PBEsol gives MoTiSi2 (P-6m2, No. 187) a N(E) within ~0.2 eV of E_F of 0.513 states/eV per atom, an average Fermi velocity of 4.081 10⁵ m/s, an isotropic shear modulus μ (Hill approximation) of 88.46 GPa, a Hill Young's modulus E_H of 226.9 GPa, an elastic stiffness c11 of 231.7 GPa and an elastic stiffness c12 of 108.7 GPa.
PBEsol predicts that Nb substituting for Ti (NbTi) (6-fold site) in Ti2BiNaO6 (R3, No. 146) (25% Nb) (remark: doubtful) has a net spin magnetic moment per cell of 0.261 μ_B and a largest on-site spin moment of 0.059 μ_B.
rVV10 predicts that Al substituting for Ge (AlGe) (next to 2 S and 1 Se) in Ge2SSe (P21/m, No. 11) (1 in 16) has a net spin magnetic moment per cell of 1 μ_B and a largest on-site spin moment of 0.135 μ_B.
SevenNet-l3i5 (machine-learned potential) predicts that a neutral Cr vacancy in HfZrCrN3 (P3m1) (24-atom cell, from the pure elements) has a ΔE_f of 0.28 eV.
HSE06@PBE predicts that an ultrathin sheet of Ga2TeSe (R3m, No. 160) (2 layers) (remark: doubtful) has an E_vac − E_VBM of 5.85 eV.
PBE+D3 predicts that SnCuAuAg (11-20) (P3m1, No. 156) (4.2 Å film) (remark: doubtful: the k-mesh, or the interpolation on it, may be too coarse) has a N(E) within ~0.2 eV of E_F of 0.352 states/eV per atom.
optB86b-vdW gives As substituting for S in Pb3S2Se (P-3m1) (1 in 8) (remark: doubtful: it includes the strain energy of another functional's geometry) an energy of substitution of 1.84 eV.
rev-vdW-DF2 predicts that ReMo2WS8 (Pmm2, No. 25) has a N(E) within ~0.4 eV of E_F of 0.253 states/eV per atom.
PBE predicts that Al2LiNaO4 (0 1 0) (C2/m, No. 12) (5.7 Å film) (remark: doubtful: it includes the strain energy of another functional's geometry) has a surface formation energy of 1.44 J/m2.
LAK gives HgTe (F-43m, No. 216) a theoretical VBM–CBM gap of 0.00 eV. Experiment gives HgTe (F-43m) a band gap of 0.0 eV (zincblende, 298 K, zero-gap, direct).
rigid-ion Morse (force field) gives Al4ZnMgO8 (F-43m, No. 216) a cell volume per atom of 9.4 A^3/atom.
PBE predicts that ZnAg3 (0 1 0) (C2/m, No. 12) (8.5 Å film) has a theoretical VBM–CBM gap of 0.00 eV.